TaN (tantalum nitride) (P6_3/mmc, hexagonal), (10-10) facet, film 10.0 angstroms in thickness by PBEsol -> surface energy σ 2.43 J m-2
zinc-blende gallium phosphide, (110) facet, film 7.7 angstroms in thickness by PBE (remark: doubtful: it includes the strain energy of another functional's geometry) -> surface energy σ 0.77 J m-2 [measured: surface energy = 0.94 J/m² ((110) face, fracture energy, fracture experiments)]
InAlPSb (R3m, rhombohedral), (11-20) facet, film 4.3 angstroms in thickness by revPBE (remark: doubtful: it includes the strain energy of another functional's geometry) -> surface energy σ 0.21 J m-2
GaHg (P2_13, cubic), (001) facet, film 11.4 angstroms in thickness by PBEsol (remark: doubtful: it includes the strain energy of another functional's geometry) -> surface energy σ 0.23 J m-2
Lu2Si2O7 (C2/m), (110) surface, 10.7 Å film by PET-OMat-S (machine-learned potential) -> surface energy σ 0.97 J m-2
rock-salt lutetium monosulfide (Fm-3m, cubic), (110) facet, film 9.4 angstroms in thickness by PBEsol -> surface energy σ 1.25 J m-2
alpha-tungsten disilicide, (001) facet, film 3.9 angstroms in thickness by PBEsol -> surface energy σ 2.68 J m-2
Al4GeO8 (C2/m, monoclinic), (001) facet, film 7.6 angstroms in thickness by PBE -> surface energy σ 1.27 J m-2
GaAlN2 (P3m1, trigonal), (11-20) facet, film 9.4 angstroms in thickness by SevenNet-l3i5 (machine-learned potential) -> surface energy σ 1.92 J m-2
PTaC2 (R3m, rhombohedral), (11-20) facet, film 9.1 angstroms in thickness by PBE (remark: doubtful: it includes the strain energy of another functional's geometry) -> surface energy σ 1.00 J m-2
CoPd (R-3m, rhombohedral), (10-10) facet, film 5.4 angstroms in thickness by PBE -> surface energy σ 1.66 J m-2
β-lanthanum, (001) facet, film 10.3 angstroms in thickness by PBEsol -> surface energy σ 0.86 J m-2
Cd2SSe (P3m1), (11-20) surface, 4.3 Å film by PET-OMAD-S (machine-learned potential) -> surface energy σ 0.30 J m-2
Ti2CuAl (Pmmm, orthorhombic), (110) facet, film 4.7 angstroms in thickness by PBE -> surface energy σ 1.68 J m-2
Ga2CO (P3m1), (11-20) surface, 5.0 Å film by BLYP (remark: doubtful: it includes the strain energy of another functional's geometry) -> surface energy σ 1.07 J m-2
hcp palladium (P6_3/mmc, hexagonal), (0001) facet, film 6.8 angstroms in thickness by MEAM (force field) -> surface energy σ 1.38 J m-2 [measured: Pd (fcc, Fm-3m): mean surface energy = 2.1 J/m²]
rhombohedral antimony (R-3m, rhombohedral), (11-20) facet, film 8.7 angstroms in thickness by PET-MAD-S 1.6 (machine-learned potential) -> surface energy σ 0.42 J m-2
tetragonal SiS2 (I-42d), (110) surface, 9.5 Å film by PBE+D3(BJ) (remark: doubtful: it includes the strain energy of another functional's geometry) -> surface energy σ 0.80 J m-2
Pb6SeTe5 (P-3m1, trigonal), (10-10) facet, film 11.7 angstroms in thickness by r2SCAN -> surface energy σ 0.37 J m-2
NiCu5 (C2/m, monoclinic), (100) facet, film 4.1 angstroms in thickness by r2SCAN -> surface energy σ 1.64 J m-2
HfTiN (Pmn2_1, orthorhombic), (100) facet, film 7.8 angstroms in thickness by PBE (remark: doubtful: it includes the strain energy of another functional's geometry) -> surface energy σ 2.43 J m-2
LiAg2Cd (Fm-3m, cubic), (110) facet, film 4.7 angstroms in thickness by r²SCAN+D3(BJ) (remark: doubtful: it includes the strain energy of another functional's geometry) -> surface energy σ 0.97 J m-2
Zr2Fe (I4/mcm, tetragonal), (101) facet, film 8.3 angstroms in thickness by r2SCAN -> surface energy σ 1.93 J m-2
LuBa2Cu3O6 (P4/mmm, tetragonal), (101) facet, film 10.9 angstroms in thickness by PBEsol -> surface energy σ 0.95 J m-2
PtGe4 (P4/nbm, tetragonal), (001) facet, film 9.7 angstroms in thickness by PET-MAD-S 1.6 (machine-learned potential) -> surface energy σ 0.67 J m-2
Nb3CN2 (P-6m2), (11-20) surface, 6.0 Å film by PBE -> surface energy σ 2.70 J m-2
TaNbN2 (Imm2, orthorhombic), (100) facet, film 5.8 angstroms in thickness by LDA (remark: doubtful: it includes the strain energy of another functional's geometry) -> surface energy σ 3.91 J m-2
monoclinic cobalt monogermanide, (110) facet, film 10.7 angstroms in thickness by PBE -> surface energy σ 1.50 J m-2
ZrGeO4 (zirconium germanate) (I4_1/a, tetragonal), (001) facet, film 5.3 angstroms in thickness by PBEsol -> surface energy σ 1.06 J m-2
GaAlSb2 (Cm, monoclinic), (010) facet, film 8.8 angstroms in thickness by PBE -> surface energy σ 0.49 J m-2
ReCoB (Pnma, orthorhombic), (100) facet, film 11.1 angstroms in thickness by PBEsol -> surface energy σ 3.81 J m-2
Ge5STe4 (Cm), (010) surface, 8.1 Å film by PBE (remark: doubtful: it includes the strain energy of another functional's geometry) -> surface energy σ 0.15 J m-2